First-principles data

The reaction O-H* + Hf(NMe2)4 → O-Hf(NMe2)3* + HNMe2 (Hf(NMe2)4 = tetrakis(dimethylamido)hafnium) at a full inhibitor layer of imidazole (bound by imidazole + OH* → C3H3N2* + H2O; 3.3 per nm²), less one molecule per cell, on amorphous HfO2 with 6.7 OH/nm² (1.19 nm² of surface per supercell) was studied in optB88-vdW//r2SCAN+rVV10 (remark: not checked against measurements; one patch of a glass that a learned potential made), where its energy change of reaction from isolated reactants to adsorbed products equals -1.94 eV and its net reaction energy with reactants and products at infinite separation equals -1.31 eV.